According to rev-vdW-DF2, monoclinic ordered Si$_{0.5}$Ge$_{2.5}$N$_4$ (#6) (remark: doubtful: it includes the strain energy of another functional's geometry) has an energy of formation of -0.22 eV per atom. At the PET-MAD-S 1.6 (machine-learned potential) level, tetragonal K$_2$PdF$_4$ (#123) shows an energy of formation of -2.41 eV per atom. At the PET-OMat-S (machine-learned potential) level, hexagonal ZrVN$_2$ (#187) shows an energy of formation of -1.28 eV per atom. At the SevenNet-0 (machine-learned potential) level, HfPt5 (F-43m) shows an energy of formation of -0.55 eV per atom. According to PBE, tetragonal ordered Cs$_{0.5}$Rb$_{0.5}$PbBr$_3$ (#123) (remark: doubtful: it includes the strain energy of another functional's geometry) has an energy of formation of -1.36 eV per atom. At the revPBE level, tetragonal VMoS$_5$ (#107) (remark: doubtful: it includes the strain energy of another functional's geometry) shows an energy of formation of -0.19 eV per atom. At the PBE level, trigonal B$_2$NP (#156) shows an energy of formation of -0.25 eV per atom. At the PBE level, tetragonal Fe$_6$Co$_6$PtNi (#99) shows an energy of formation of -0.04 eV per atom. At the PBEsol level, tetragonal ordered In$_{0.5}$Al$_{0.5}$P (#115) shows an energy of formation of -0.38 eV per atom. According to r²SCAN+rVV10, WCr3O12 (Pm) (remark: doubtful: it includes the strain energy of another functional's geometry) has an energy of formation of -1.74 eV per atom. At the WC level, trigonal TiWCN (#143) (remark: doubtful: it includes the strain energy of another functional's geometry) shows an energy of formation of -0.64 eV per atom. According to PBEsol, HfZrSi3Ge (Cm) has an energy of formation of -0.68 eV per atom. At the PET-MAD-S 1.6 (machine-learned potential) level, tetragonal HfNbC$_2$ (#123) shows an energy of formation of -0.91 eV per atom. According to PW91, monoclinic TaVO$_5$ (#6) has an energy of formation of -2.59 eV per atom. At the PET-OMAD-S (machine-learned potential) level, trigonal PbSi$_4$C$_5$ (#156) shows an energy of formation of 0.24 eV per atom. At the r²SCAN level, tetragonal Mn$_2$Co$_2$N (#123) (remark: doubtful: it includes the strain energy of another functional's geometry) shows an energy of formation of -0.12 eV per atom. At the MACE-MPA-0 (machine-learned potential) level, AgLi2Sb (Fm-3m) shows an energy of formation of -0.42 eV per atom. At the r²SCAN level, monoclinic ordered Ga$_{0.25}$Al$_{0.75}$N (#6) (Pm-type order, 38% pairs of dissimilar atoms) shows an energy of formation of -1.44 eV per atom. At the LAK level, tetragonal Au$_2$Ga (#139) shows an energy of formation of -0.01 eV per atom. According to PET-OMAD-S (machine-learned potential), trigonal YAl$_4$GaN$_6$ (#156) has an energy of formation of -1.24 eV per atom. At the PBE+U level, tetragonal ordered Cs$_{0.5}$K$_{0.5}$CrF$_4$ (#129) shows an energy of formation of -3.10 eV per atom. According to LDA, tetragonal GaYN$_2$ (#123) (remark: doubtful: it includes the strain energy of another functional's geometry) has an energy of formation of -0.99 eV per atom. According to PBE+U, hexagonal Co$_2$InAlO$_5$ (#194) has an energy of formation of -2.08 eV per atom. Measurements on YC2 (tetragonal, I4/mmm) find a formation enthalpy of -113 kJ/mol, or -0.3904 eV/atom (298 K). At the PBE level, tetragonal YC$_2$ (#139) shows an energy of formation of 1.51 eV per atom.